DFT results

N diffusion along the coincidence interface between Ir (111) and the Ta-terminated (0001) face of WC-type TaN, near-coincidence 16:13 cell, rotated through 13.9°, TaN layer under 2.7% and 2.7% in-plane strain; DFT-PBEsol (remark: the same calculation in r2SCAN missed its lab check; an idealized interface); energy of N in the substitutional position above its ground-state configuration there: 0.97 eV; ΔE(N_i) relative to the most stable N state there: 0.00 eV
diffusive transport of nitrogen along the Σ3[1-10](111) symmetric tilt GB in copper (fcc); DFT-PBEsol (remark: the same calculation in r2SCAN missed its lab check); energy of N in the substitutional position above its ground-state configuration there: 0.92 eV; ΔE(N_i) relative to the most stable N state there: 0.00 eV
N grain-boundary diffusion in the (11-24)[1-100] symmetric tilt GB of HCP Ru; DFT-PBEsol (remark: the same calculation in r2SCAN missed its lab check); energy of N in the substitutional position above its ground-state configuration there: 1.07 eV; ΔE(N_i) relative to the most stable N state there: 0.00 eV
N diffusion along the Σ5 (310)[001] symmetric tilt grain boundary in fcc Ir; RPBE (remark: the same calculation in r2SCAN missed its lab check); energy of N in the substitutional position above its ground-state configuration there: 0.81 eV; ΔE(N_i) relative to the most stable N state there: 0.00 eV
N diffusion in fcc Au (bulk); DFT-PBEsol (remark: the same calculation in r2SCAN missed its lab check); energy of N in the substitutional position above its ground-state configuration there: 0.34 eV; ΔE(N_i) relative to the most stable N state there: 0.00 eV